Calculated properties

According to PBEsol against the same mixture, Ba2Pd2In (C2/c) (compare: mixture) has a PBEsol energy relative to the mixture of competing phases of -22 meV per atom. At the PBEsol against the same mixture level, Re3As7 (Im-3m) (compare: mixture) shows a PBEsol energy relative to the mixture of competing phases of -42 meV per atom. At the PBEsol against the same mixture level, W2CO2 (P63/mmc) (compare: mixture) shows a PBEsol energy relative to the mixture of competing phases of -1 meV per atom. At the PBEsol against the same mixture level, Hf2Ni3Ge4 (Cmce) (compare: mixture) shows a PBEsol energy relative to the mixture of competing phases of 14 meV per atom. At the PBEsol against the same mixture level, pyrite-type magnesium peroxide (compare: mixture) shows a PBEsol energy relative to the mixture of competing phases of 93 meV per atom. At the PBEsol against the same mixture level, AgLi5O3 (C2/m) (compare: mixture) shows a PBEsol energy relative to the mixture of competing phases of 30 meV per atom. At the PBEsol against the same mixture level, Mo3Ge4Si2 (Pnma) (compare: mixture) shows a PBEsol energy relative to the mixture of competing phases of 0.0 meV per atom.